Computed values

Within ωB97M-V//ωB97X-D3(BJ), the gas-phase dissociative ionization e⁻ + GaMe2(CH2Ph) → GaMe2⁺ + CH2Ph + 2 e⁻ (remark: not checked against measurements) is found to have a thermochemical threshold energy at 0 K of 8.62 eV.
the gas-phase dissociative ionization e⁻ + AuMe(C2H4) → Au(C2H4) + CH3⁺ + 2 e⁻ was studied in r2SCAN-D4//ωB97X-D3(BJ) (remark: not checked against measurements), where its thermochemical threshold energy at 0 K equals 13.35 eV.
Within CCSD(T)//ωB97X-D3(BJ), the gas-phase dissociative electron attachment e⁻ + HfCpCl2 → HfCl2⁻ + Cp (remark: not checked against measurements) is found to have a thermochemical threshold energy at 0 K of 3.29 eV.
Within r2SCAN-D4//ωB97X-D3(BJ), electron-attachment-induced dissociation of gaseous MgBr into Br⁻ and a neutral magnesium atom (remark: not checked against measurements) is found to have a thermochemical threshold energy at 0 K of -0.36 eV.
Within r2SCAN-D4//ωB97X-D3(BJ), the gas-phase dissociative electron attachment e⁻ + InCl(OtBu) → InCl + OtBu⁻ (remark: not checked against measurements) is found to have a thermochemical threshold energy at 0 K of -0.47 eV.
the electron-attachment-induced cleavage of vapor-phase TaCl<sub>4</sub>Br into neutral TaCl<sub>3</sub>Br and the atomic chlorine anion was studied in PBE0-D3(BJ)//ωB97X-D3(BJ) (remark: not checked against measurements), where its thermochemical threshold energy at 0 K equals 0.09 eV.
the gas-phase dissociative electron attachment e⁻ + SeH(SMe) → SeH⁻ + SMe was studied in B2GP-PLYP-D3(BJ)//ωB97X-D3(BJ) (remark: not checked against measurements), where its thermochemical threshold energy at 0 K equals 0.21 eV.
Within ωB97M-V//ωB97X-D3(BJ), the gas-phase dissociative ionization e⁻ + Mo(iPr)F5 → Mo(iPr)F4 + F⁺ + 2 e⁻ (remark: not checked against measurements) is found to have a thermochemical threshold energy at 0 K of 20.69 eV.
Within ωB97M-V//ωB97X-D3(BJ), the gas-phase dissociative electron attachment e⁻ + GaMe2(SMe) → GaMe(SMe) + CH3⁻ (remark: not checked against measurements) is found to have a thermochemical threshold energy at 0 K of 3.14 eV.
the polar dissociation of an isolated C<sub>2</sub>F<sub>5</sub>COF molecule by electron impact to isomerized CF<sub>2</sub>CF<sub>2</sub>CFO⁺ and F⁻ (parent molecule: pentafluoropropionyl fluoride) was studied in B2GP-PLYP-D3(BJ)//ωB97X-D3(BJ) (remark: not checked against measurements), where its thermochemical threshold energy at 0 K equals 10.78 eV.
Within PBE0-D3(BJ)//ωB97X-D3(BJ), the gas-phase dissociative ionization e⁻ + Zn(OH)(hfac) → Zn(OH)⁺ + hfac + 2 e⁻ (hfac: hexafluoroacetylacetonato) (remark: not checked against measurements) is found to have a thermochemical threshold energy at 0 K of 12.91 eV.
the dipolar dissociation (DD) channel e⁻ + WO<sub>2</sub>Cl → O⁻ + [WOCl]⁺ + e⁻ (gas phase) was studied in ωB97M-V//ωB97X-D3(BJ) (remark: not checked against measurements), where its thermochemical threshold energy at 0 K equals 14.05 eV.
Within CCSD(T)//ωB97X-D3(BJ), the gas-phase dissociative electron attachment e⁻ + Sn(O)Me2 → Sn(O)Me + CH3⁻ (remark: not checked against measurements) is found to have a thermochemical threshold energy at 0 K of 2.37 eV.
the gas-phase dissociative electron attachment e⁻ + C6F12O → CF3CF2C(O)C(CF3)2 + F⁻ (parent molecule: perfluoro(2-methyl-3-pentanone)) was studied in r2SCAN-D4//ωB97X-D3(BJ) (remark: not checked against measurements), where its thermochemical threshold energy at 0 K equals 0.93 eV.
the gas-phase dissociative ionization e⁻ + SnMe3(OPh) → SnMe2(OPh) + CH3⁺ + 2 e⁻ was studied in ωB97M-V//ωB97X-D3(BJ) (remark: not checked against measurements), where its thermochemical threshold energy at 0 K equals 12.69 eV.
Within B2GP-PLYP-D3(BJ)//ωB97X-D3(BJ), electron-impact ion-pair formation from gas-phase Fe(CO)<sub>2</sub>(NO) yielding Fe(CO)<sub>2</sub>⁺ and NO⁻ (remark: not checked against measurements) is found to have a thermochemical threshold energy at 0 K of 7.79 eV.